Formula	Symmetry	System	Functional	Remark	Result
R8 Ge	-	(0001) plane strained biaxially by +3%	PET-OMAD-S (machine-learned potential)	-	energy relative to the unstrained cell 12.70 meV/atom; mean in-plane stress, positive in tension 3.046 GPa
ZnBi2Te4	-	ultrathin sheet, in-plane ε_xx = ε_yy = +3.6%	DFT-LDA	-	energy relative to the unstrained cell 17.45 meV/atom; mean in-plane stress, positive in tension 3.204 N/m
SnSi2O6	C2	uniaxial [100] strain of -1.5%	rigid-ion Morse (force field)	doubtful: it relaxed to a cell whose proportions differ from the given one's by over 8%	energy relative to the unstrained cell 0.458 meV/atom; uniaxial stress, positive in tension -0.601 GPa
GeSi5	I-4m2	-1.5% equibiaxial strain in (110), other strain components zero	Tersoff (force field)	-	energy relative to the unstrained cell 6.271 meV/atom; mean in-plane stress, positive in tension -3.382 GPa